At the HSE06 hybrid DFT level, an AlCaPtSr(11-20) slab [R3m, No. 160] (8.6 Å film) (remark: doubtful: it includes the strain energy of another functional's geometry) shows a surface energy γ of 0.71 J/m².
According to r2SCAN meta-GGA, a Rh3ScY2(100) slab [Cmmm, No. 65] (9.4 Å film) has a surface energy γ of 1.50 J/m².
According to vdW-DF3-opt1, a Cu3In2(0001) slab [P-3m1, No. 164] (5.4 Å film) (remark: doubtful: it includes the strain energy of another functional's geometry) has a surface energy γ of 0.90 J/m².
According to r2SCAN meta-GGA, a BiMg3Y4(11-20) slab [R-3m, No. 166] (5.3 Å film) has a surface energy γ of 0.88 J/m².
At the DFT (PBEsol) level, a ScSnZn(001) slab [Pnma, No. 62] (12.3 Å film) shows a surface energy γ of 1.11 J/m².
According to HSE06 hybrid DFT, a NaO4S(001) slab [P-1, No. 2] (11.5 Å film) has a surface energy γ of 0.21 J/m².
According to r²SCAN+D3(BJ)-ATM, a Cu2Ti(10-10) slab [P6/mmm, No. 191] (7.3 Å film) has a surface energy γ of 2.61 J/m².
At the r2SCAN meta-GGA level, a NiAs-type IrSn(110) slab (10.4 Å film) shows a surface energy γ of 1.32 J/m².
According to HSE12, a GaHf2N(10-10) slab [P63/mmc, No. 194] (8.3 Å film) (remark: doubtful: it includes the strain energy of another functional's geometry) has a surface energy γ of 2.46 J/m².
According to r²SCAN+D4+SOC, the (110) surface of In6GaBi2 [C2/m] (9.3 Å film) (remark: doubtful: it includes the strain energy of another functional's geometry) has a surface energy γ of 0.37 J/m².
According to DFT (PBEsol), a GeTiV(101) slab [P4/nmm, No. 129] (9.5 Å film) has a surface energy γ of 2.87 J/m².
At the DFT-LDA level, the (010) surface of Ca3Ga2Ge4 [C2/m] (4.1 Å film) (remark: doubtful: it includes the strain energy of another functional's geometry) shows a surface energy γ of 1.02 J/m².
At the BLYP level, a Ga3IrLa(100) slab [I4mm, No. 107] (8.6 Å film) (remark: doubtful: it includes the strain energy of another functional's geometry) shows a surface energy γ of 0.72 J/m².
At the SevenNet-l3i5 (machine-learned potential) level, a Ca3Ir4Sn4(100) slab [I-43m, No. 217] (8.0 Å film) shows a surface energy γ of 0.92 J/m².
At the HSE06 hybrid DFT level, the (100) surface of NiAgCu5 [I4mm] (5.3 Å film) (remark: doubtful: it includes the strain energy of another functional's geometry) shows a surface energy γ of 1.39 J/m².
According to SevenNet-l3i5 (machine-learned potential), a Co2Hf3Rh(100) slab [Cmmm, No. 65] (9.0 Å film) has a surface energy γ of 1.17 J/m².
According to HSE06 hybrid DFT, the (100) surface of SrTe3 [P-421m] (15.5 Å film) (remark: doubtful: it includes the strain energy of another functional's geometry) has a surface energy γ of 0.10 J/m².
At the MACE-MPA-0 (machine-learned potential) level, the (0001) surface of Co3Zn2Ge2 [R-3m] (19.3 Å film) shows a surface energy γ of 1.36 J/m².
According to SevenNet-l3i5 (machine-learned potential), the (010) surface of FeSbSe [P21/c] (12.1 Å film) has a surface energy γ of 0.62 J/m².
According to HSE06 hybrid DFT, a LaNi2Si2(100) slab [P4/nmm, No. 129] (6.1 Å film) (remark: doubtful: it includes the strain energy of another functional's geometry) has a surface energy γ of 1.46 J/m².
According to BEEF-vdW, an Au5In2Sb2(10-11) slab [P-3m1, No. 164] (13.7 Å film) (remark: doubtful: it includes the strain energy of another functional's geometry) has a surface energy γ of 0.40 J/m².
At the HISS level, the (100) surface of In2PAs [Pmn21] (10.6 Å film) (remark: doubtful: it includes the strain energy of another functional's geometry) shows a surface energy γ of 0.68 J/m².
According to r2SCAN meta-GGA, a ClCsF6(11-20) slab [R-3m, No. 166] (14.3 Å film) has a surface energy γ of 0.13 J/m².
At the PET-MAD-S 1.6 (machine-learned potential) level, the (110) surface of Ca3LaGe2 [Pmc21] (8.5 Å film) shows a surface energy γ of 0.98 J/m².